We ran DFT (r2SCAN) on MnPtPdNi [Pmmm, #47] (remark: doubtful: it includes the strain energy of another functional's geometry) and found that its E_form is -0.4 eV/atom.